Task: estimate the r2SCAN with HSE06 band edges result for a substitutional Cd impurity at the Ag site in hexagonal CoAgO$_2$ (P6$_3$/mmc) (site 2a at 0 0 0, in the growth that favours it most) (remark: further charges may be stable).
Answer: midgap formation energy 0.80 eV

Q: What does r2SCAN+U give for the (001) surface of HfVO4 (C2/m) (ending in O over O and HfV)?
A: The specific surface energy is 1.12 J/m^2.

Q: What does DFT-HSE06 give for a (011) slab of orthorhombic GaAgTeS (I2$_1$2$_1$2$_1$) (top layer S, then Ga, from the bulk band edges)?
A: The VBM depth below vacuum is 5.99 eV.

Task: estimate the DFT-HSE06 result for a defect pair of a P-on-In antisite and an In vacancy in zinc-blende InP (remark: P_In–v_In(+1) can rearrange into a lower defect; P_In–v_In can rearrange into a lower defect).
Answer: (0/+1) defect level above the top of the valence band 0.26 eV and (0/+1) defect level below the bottom of the conduction band 1.09 eV